GGA-PBEsol run on NbTiZrN₃ [Imm2, no. 44], (010) facet, slab thickness = 8.8 Å finished: specific surface energy = 1.52 J/m^2
PBE+D3(BJ) run on SnMo₂TaSe₄S₄ [P3m1, no. 156] finished: V/N = 19.9 A^3/atom